{"compound": "non-crystalline In-Zn oxide of metal composition In:Zn = 2:1", "system": "O atom (bonded to 2 In and 2 Zn; 3.49 Å from the defect) at an O vacancy (charge 0; the missing O was bonded to 1 In and 2 Zn; nearest metals Zn at 1.7 Å, In at 1.8 Å, Zn at 2.4 Å, In at 3.5 Å and In at 3.5 Å)", "method": "DFT-r2SCAN", "remark": "such values missed their lab check; a learned potential made the glass; includes a lasting rearrangement of the glass", "¹⁷O quadrupolar coupling constant C_Q [MHz]": -1.77, "asymmetry parameter of the nuclear quadrupole interaction": 0.77}
{"compound": "amorphous In-Ga oxide (In:Ga = 3:1)", "system": "O atom (bonded to 4 In at 2.10 to 2.27 Å), defect-free, quenched sample 8", "method": "DFT-r2SCAN", "remark": "such values missed their lab check; a learned potential made the glass", "¹⁷O quadrupolar coupling constant C_Q [MHz]": 2.07, "asymmetry parameter of the nuclear quadrupole interaction": 0.43}
{"compound": "amorphous In-Ga-Zn-O (In:Ga:Zn = 1:2:1)", "system": "O atom (bonded to 2 In and 2 Ga; 2.92 Å from the defect) at an O vacancy with one H 2.4 Å away (charge -1; as H on metal; the missing O was bonded to 3 Ga; the metals nearest to the vacant site are Ga at 1.4 Å, Zn at 2.0 Å, Ga at 2.3 Å, Zn at 3.0 Å and Ga at 3.2 Å)", "method": "LAK on r2SCAN geometries", "remark": "such values missed their lab check; a learned potential made the glass; metals trap two of the electrons, and in HSE06 such forms are almost never as stable as charge +1", "¹⁷O quadrupolar coupling constant C_Q [MHz]": 2.17}
{"compound": "amorphous In-Ga-Zn oxide (In:Ga:Zn = 2:3:1)", "system": "O atom (bonded to 1 In, 2 Ga and 1 Zn at 1.88 to 2.29 Å), defect-free, quenched sample 5", "method": "DFT-r2SCAN", "remark": "such values missed their lab check; a learned potential made the glass", "¹⁷O quadrupolar coupling constant C_Q [MHz]": -3.23, "asymmetry parameter of the nuclear quadrupole interaction": 0.35}
{"compound": "amorphous In-Ga-Zn-O (In:Ga:Zn = 1:3:6)", "system": "O atom (bonded to 1 In and 2 Ga; 3.00 Å from the defect) at an O vacancy with one H 2.9 Å away (charge -1; as H on metal; the missing O was bonded to 1 Ga and 2 Zn; the metals nearest to the vacant site are Ga at 1.5 Å, Zn at 1.7 Å, Zn at 1.8 Å, Zn at 2.7 Å and Ga at 3.3 Å)", "method": "DFT-r2SCAN", "remark": "such values missed their lab check; a learned potential made the glass; metals trap two of the electrons, and in HSE06 such forms are almost never as stable as charge +1", "¹⁷O quadrupolar coupling constant C_Q [MHz]": 4.99, "asymmetry parameter of the nuclear quadrupole interaction": 0.31}
{"compound": "non-crystalline In-Ga oxide of metal composition In:Ga = 2:1", "system": "O atom (bonded to 3 In and 1 Ga; 3.01 Å from the defect) at two interstitial H from a split H2 (charge 0; as one H on metal and a hydroxyl; the metals nearest to either H are In at 1.7 Å, Ga at 2.5 Å, In at 2.7 Å, In at 2.8 Å and In at 3.0 Å)", "method": "DFT-r2SCAN", "remark": "such values missed their lab check; a learned potential made the glass", "¹⁷O quadrupolar coupling constant C_Q [MHz]": 2.34, "asymmetry parameter of the nuclear quadrupole interaction": 0.18}
{"compound": "non-crystalline Ga-Zn oxide of metal composition Ga:Zn = 1:1", "system": "O atom (bonded to 2 Ga and 1 Zn; 4.00 Å from the defect) at interstitial H (charge -1; as a hydroxyl; nearest metals Zn at 2.4 Å, Ga at 2.4 Å, Zn at 2.4 Å, Zn at 2.6 Å and Ga at 3.2 Å)", "method": "LAK on r2SCAN geometries", "remark": "such values missed their lab check; a learned potential made the glass; metals trap two of the electrons; includes a lasting rearrangement of the glass", "¹⁷O quadrupolar coupling constant C_Q [MHz]": 5.34}
{"compound": "amorphous In-Zn oxide (In:Zn = 5:1)", "system": "O atom (bonded to 4 In; 3.61 Å from the defect) at interstitial H (charge -1; as a hydroxyl; nearest metals In at 2.4 Å, In at 2.7 Å, In at 2.8 Å, In at 2.8 Å and Zn at 3.2 Å)", "method": "HSE06 on r2SCAN geometries", "remark": "such values missed their lab check; a learned potential made the glass; it may ionize in a larger cell; metals trap two of the electrons, and in HSE06 such forms are almost never as stable as charge +1; includes a lasting rearrangement of the glass", "¹⁷O quadrupolar coupling constant C_Q [MHz]": -3.87}
{"compound": "non-crystalline In-Ga oxide of metal composition In:Ga = 1:5", "system": "O atom (bonded to 3 Ga at 1.87 to 1.93 Å), sample 8, generated by quenching, no defect introduced", "method": "HSE06 on r2SCAN geometries", "remark": "such values missed their lab check; a learned potential made the glass", "¹⁷O quadrupolar coupling constant C_Q [MHz]": 7.42}
{"compound": "low-density a-InGaZnO₄ (ρ = 5.24 g/cm³)", "system": "O atom (bonded to 2 In and 1 Ga; 3.05 Å from the defect) at an O vacancy with one H 2.3 Å away (charge +1; as H on metal; the missing O was bonded to 1 In, 1 Ga and 1 Zn; the metals nearest to the vacant site are In at 2.1 Å, Zn at 2.4 Å, Ga at 3.3 Å, In at 3.5 Å and Zn at 3.7 Å)", "method": "LAK on r2SCAN geometries", "remark": "such values missed their lab check; a learned potential made the glass; includes a lasting rearrangement of the glass", "¹⁷O quadrupolar coupling constant C_Q [MHz]": 4.83}
{"compound": "amorphous In-Ga-Zn-O (In:Ga:Zn = 1:4:1)", "system": "O atom (bonded to 1 In and 2 Ga; 3.64 Å from the defect) at interstitial H (charge +1; as a hydroxyl; nearest metals Ga at 2.2 Å, Zn at 2.4 Å, Ga at 2.7 Å, In at 2.8 Å and In at 2.9 Å)", "method": "DFT-r2SCAN", "remark": "such values missed their lab check; a learned potential made the glass", "¹⁷O quadrupolar coupling constant C_Q [MHz]": -4.87, "asymmetry parameter of the nuclear quadrupole interaction": 0.58}
{"compound": "non-crystalline In-Ga oxide of metal composition In:Ga = 1:1", "system": "O atom (bonded to 1 In and 2 Ga; 3.27 Å from the defect) at an O vacancy (charge +2; the missing O was bonded to 1 In and 2 Ga; nearest metals Ga at 2.1 Å, In at 2.3 Å, Ga at 2.4 Å, Ga at 3.0 Å and In at 3.5 Å)", "method": "HSE06 on r2SCAN geometries", "remark": "such values missed their lab check; a learned potential made the glass", "¹⁷O quadrupolar coupling constant C_Q [MHz]": 6.19}
{"compound": "amorphous In-Ga-Zn oxide (In:Ga:Zn = 5:1:3)", "system": "O atom (bonded to 3 In and 1 Zn; 2.70 Å from the defect) at an O vacancy holding two H (charge 0; as two H on metals; the missing O was bonded to 2 In, 1 Ga and 1 Zn; nearest metals Zn at 2.1 Å, Ga at 2.1 Å, In at 2.2 Å, In at 2.3 Å and In at 3.4 Å)", "method": "LAK on r2SCAN geometries", "remark": "such values missed their lab check; a learned potential made the glass", "¹⁷O quadrupolar coupling constant C_Q [MHz]": -3.72}
{"compound": "amorphous In-Ga-Zn-O (In:Ga:Zn = 1:1:4)", "system": "O atom (bonded to 1 Ga and 3 Zn; 3.36 Å from the defect) at interstitial H (charge +1; as a hydroxyl; nearest metals Zn at 2.4 Å, Zn at 2.5 Å, Zn at 2.5 Å, Zn at 2.7 Å and In at 3.2 Å)", "method": "HSE06 on r2SCAN geometries", "remark": "such values missed their lab check; a learned potential made the glass", "¹⁷O quadrupolar coupling constant C_Q [MHz]": 4.09}
{"compound": "non-crystalline Ga-Zn oxide of metal composition Ga:Zn = 2:1", "system": "O atom (bonded to 2 Ga and 1 Zn at 1.82 to 2.05 Å) (the lower in coupling of 2 such), sample 4, generated by quenching, no defect introduced", "method": "DFT-r2SCAN", "remark": "such values missed their lab check; a learned potential made the glass", "¹⁷O quadrupolar coupling constant C_Q [MHz]": 4.91, "asymmetry parameter of the nuclear quadrupole interaction": 0.65}
{"compound": "non-crystalline In-Ga oxide of metal composition In:Ga = 1:2", "system": "O atom (bonded to 1 In and 2 Ga at 1.86 to 2.09 Å) (the higher in coupling of 2 such), sample 8, generated by quenching, no defect introduced", "method": "HSE06 on r2SCAN geometries", "remark": "such values missed their lab check; a learned potential made the glass", "¹⁷O quadrupolar coupling constant C_Q [MHz]": 5.08}
{"compound": "amorphous In-Ga-Zn-O (In:Ga:Zn = 10:1:1)", "system": "O atom (bonded to 4 In at 2.11 to 2.48 Å), sample 7, generated by quenching, no defect introduced", "method": "DFT-r2SCAN", "remark": "such values missed their lab check; a learned potential made the glass", "¹⁷O quadrupolar coupling constant C_Q [MHz]": 1.97, "asymmetry parameter of the nuclear quadrupole interaction": 0.87}
{"compound": "non-crystalline In-Zn oxide of metal composition In:Zn = 1:3", "system": "O atom (bonded to 1 In and 3 Zn; 2.76 Å from the defect) at two interstitial H from a split H2 (charge 0; as one H on metal and a hydroxyl; the metals nearest to either H are Zn at 1.6 Å, Zn at 1.7 Å, Zn at 2.5 Å, Zn at 2.5 Å and In at 2.7 Å)", "method": "LAK on r2SCAN geometries", "remark": "such values missed their lab check; a learned potential made the glass; includes a lasting rearrangement of the glass", "¹⁷O quadrupolar coupling constant C_Q [MHz]": 3.25}
{"compound": "amorphous In-Ga-Zn-O (In:Ga:Zn = 1:3:2)", "system": "O atom (bonded to 2 Ga and 1 Zn at 1.84 to 1.97 Å), sample 6, generated by quenching, no defect introduced", "method": "HSE06 on r2SCAN geometries", "remark": "such values missed their lab check; a learned potential made the glass", "¹⁷O quadrupolar coupling constant C_Q [MHz]": 4.97}
{"compound": "amorphous In-Ga-Zn-O (In:Ga:Zn = 5:1:6)", "system": "O atom (bonded to 1 In and 2 Ga; 3.23 Å from the defect) at an O vacancy (charge 0; the missing O was bonded to 2 In and 2 Zn; nearest metals In at 1.8 Å, In at 1.9 Å, Zn at 2.0 Å, Zn at 2.6 Å and Ga at 3.7 Å)", "method": "HSE06 on r2SCAN geometries", "remark": "such values missed their lab check; a learned potential made the glass", "¹⁷O quadrupolar coupling constant C_Q [MHz]": 4.23}
{"compound": "non-crystalline Ga-Zn oxide of metal composition Ga:Zn = 1:5", "system": "O atom (bonded to 2 Ga and 1 Zn; 3.62 Å from the defect) at interstitial H (charge -1; as H on metal; nearest metals Zn at 1.6 Å, Zn at 1.7 Å, Zn at 3.1 Å, Zn at 3.5 Å and Ga at 3.5 Å)", "method": "LAK on r2SCAN geometries", "remark": "such values missed their lab check; a learned potential made the glass; usually not the lowest form at this charge; includes a lasting rearrangement of the glass", "¹⁷O quadrupolar coupling constant C_Q [MHz]": 4.89}
{"compound": "non-crystalline Ga-Zn oxide of metal composition Ga:Zn = 1:2", "system": "O atom (bonded to 1 Ga and 3 Zn; 2.63 Å from the defect) at an O vacancy (charge 0; the missing O was bonded to 1 Ga and 3 Zn; nearest metals Zn at 1.6 Å, Zn at 1.7 Å, Ga at 1.8 Å, Zn at 2.3 Å and Zn at 3.5 Å)", "method": "LAK on r2SCAN geometries", "remark": "such values missed their lab check; a learned potential made the glass", "¹⁷O quadrupolar coupling constant C_Q [MHz]": 1.68}
{"compound": "amorphous In-Ga-Zn-O (In:Ga:Zn = 3:1:1)", "system": "O atom (bonded to 1 In and 2 Ga; to 2 In and 2 Ga without the defect; 3.23 Å from the defect) at an O vacancy (charge 0; the missing O was bonded to 2 In and 1 Ga; nearest metals In at 1.4 Å, Ga at 1.8 Å, In at 2.9 Å, In at 3.3 Å and Zn at 3.5 Å)", "method": "HSE06 on r2SCAN geometries", "remark": "such values missed their lab check; a learned potential made the glass; includes a lasting rearrangement of the glass", "¹⁷O quadrupolar coupling constant C_Q [MHz]": 5.32}
{"compound": "amorphous In-Zn oxide (In:Zn = 1:2)", "system": "O atom (bonded to 1 In and 3 Zn at 1.94 to 2.12 Å), defect-free, quenched sample 3", "method": "DFT-r2SCAN", "remark": "such values missed their lab check; a learned potential made the glass", "¹⁷O quadrupolar coupling constant C_Q [MHz]": -1.58, "asymmetry parameter of the nuclear quadrupole interaction": 0.30}